Calculated properties

a suspended 4-cation-layer-thick TiO2 membrane cut parallel to the (101) plane of anatase (I41/amd) (2×1 cell, with 1 × (O replaced by 2 F) on each face per 39 Å² cell) was studied in r2SCAN+rVV10 (remark: not checked against measurements), where its σ_surf along the 7.55 Å cell vector (tension-positive convention) equals 1.10 N/m, its tension-positive surface stress at right angles to the cell's 7.55 Å side equals 0.61 N/m and its absolute value of the shear surface stress τxy with x parallel to the 7.55 Å lattice vector equals 0.00 N/m.